First-principles data

HSE06 hybrid DFT run on an O vacancy with 2 N in place of 2 O beside it near the interface of amorphous HfO2 on amorphous In2O3, 1.0 Å into the amorphous HfO2 from interface 1 (remark: one site in one model; the defect moves or rebonds away from this site) finished: net spin moment (charge state 0) = 0.00 μB
HSE06 hybrid DFT run on indium interstitial near the heterointerface of an amorphous HfO2 film on amorphous InGaZn4O7, 2.7 Å into the amorphous HfO2 from interface 1, bonded to 5 O at charge +3, bonded to 2 Hf + 3 O at charge +1 (remark: one site in one model) finished: net spin moment (charge state +2) = 1 μB, length of the In atom's shortest bond, to O (charge state +2) = 2.139 Å, intrinsic atomic orbital (IAO) charge of the In atom (charge state +2) = 0.71 e, largest Hirshfeld spin of one atom, on In (charge state +2) = 0.39 μB
HSE06 hybrid DFT run on carbon substituting for oxygen together with added hydrogen near the amorphous Al2O3/amorphous InGa3Zn2O8 interface, in the amorphous InGa3Zn2O8, 1.8 Å away from interface 1 (remark: one site in one model) finished: net spin moment (charge state -1) = 0.00 μB
HSE06 hybrid DFT run on O vacancy near the interface of HfO2/SiO2 on Si(001), 0.8 Å into a-SiO2 from interface 3, where SiO2 meets HfO2 (second interface), neighbours: 2 Hf, 1 Si (remark: one site in one model) finished: net spin moment (charge state +2) = 0.00 μB, shortest distance across the vacancy, Hf-Hf (charge state +2) = 3.54 Å
HSE06 hybrid DFT run on an O vacancy with added H near the interface of HfO2 on GaN(0001), 0.8 Å into the amorphous HfO2 from interface 1, the Ga face, (0001), of GaN against HfO2 (remark: one site in one model) finished: net spin moment (charge state 0) = 1 μB, length of the H atom's shortest bond, to Ga (charge state 0) = 1.837 Å, intrinsic atomic orbital (IAO) charge of the H atom (charge state 0) = -0.23 e, largest Hirshfeld spin of one atom, on Hf (charge state 0) = 0.30 μB
HSE06 hybrid DFT run on an N vacancy with added 2 H near the interface of SiO2 on the polar faces of GaN, 1.3 Å into the GaN from interface 1, the Ga face, (0001), of GaN against SiO2 (remark: one site in one model; the passivant doesn't stay bonded at the defect; the defect moves or rebonds away from this site; its depth differs with its charge) finished: net spin moment (charge state +4) = 1 μB, largest Hirshfeld spin of one atom, on Ga (charge state +4) = 0.52 μB
HSE06 hybrid DFT run on F-decorated V_N near the interface between Si3N4 and the polar GaN surfaces, GaN(0001)/a-Si3N4, Ga face, interface 1, distance 5.1 Å into a-Si3N4 (remark: one site in one model) finished: net spin moment (charge state +1) = 1 μB, length of the F atom's shortest bond, to Si (charge state +1) = 1.614 Å, intrinsic atomic orbital (IAO) charge of the F atom (charge state +1) = -0.54 e, largest Hirshfeld spin of one atom, on Si (charge state +1) = 0.36 μB
HSE06 hybrid DFT run on As_Ga defect near the Al2O3/In0.5Ga0.5As(001) interface with cation termination, 3.1 Å into the In0.5Ga0.5As from interface 1, the upper cation-terminated (001) face of In0.5Ga0.5As against Al2O3, site bonded to 4 As (remark: one site in one model) finished: net spin moment (charge state +1) = 1 μB, length of the As atom's shortest bond, to As (charge state +1) = 2.454 Å, intrinsic atomic orbital (IAO) charge of the As atom (charge state +1) = 0.26 e, largest Hirshfeld spin of one atom, on As (charge state +1) = 0.19 μB
HSE06 hybrid DFT run on Zn_Hf near the a-HfO2/a-InGaZnO4 interface, within a-HfO2, 2.6 Å beyond interface 2, first shell of 6 O (remark: one site in one model) finished: net spin moment (charge state +1) = 1 μB, length of the Zn atom's shortest bond, to O (charge state +1) = 1.880 Å, intrinsic atomic orbital (IAO) charge of the Zn atom (charge state +1) = 1.52 e, largest Hirshfeld spin of one atom, on O (charge state +1) = 0.48 μB
HSE06 hybrid DFT run on N_O near the a-Al2O3/a-InGaZnO4 interface, 2.7 Å deep in the a-InGaZnO4 layer measured from interface 2, bonded to 1 Ga, 2 In and 1 Zn (remark: one site in one model) finished: net spin moment (charge state -1) = 0.00 μB, length of the N atom's shortest bond, to Ga (charge state -1) = 1.888 Å, intrinsic atomic orbital (IAO) charge of the N atom (charge state -1) = -1.11 e
HSE06 hybrid DFT run on interstitial H near the β-Ga2O3(-201)/a-Al2O3 interface, 4.2 Å deep in the amorphous Al2O3 measured from interface #2, number of bonds: 1 to O for charge +1 e, 2 to Al for charge -1 e (remark: one site in one model; its depth differs with its charge) finished: net spin moment (charge state -1) = 0.00 μB, length of the H atom's shortest bond, to Al (charge state -1) = 1.647 Å, intrinsic atomic orbital (IAO) charge of the H atom (charge state -1) = -0.28 e
HSE06 hybrid DFT run on In vacancy in the interface region of HfO2 on In-terminated InAs(001), 3.5 Å into the InAs from interface 2, the lower cation-terminated (001) face of InAs against HfO2, at a site bonded to 4 As (remark: one site in one model) finished: net spin moment (charge state 0) = 1 μB, shortest distance across the vacancy, As-As (charge state 0) = 3.61 Å, largest Hirshfeld spin of one atom, on As (charge state 0) = 0.71 μB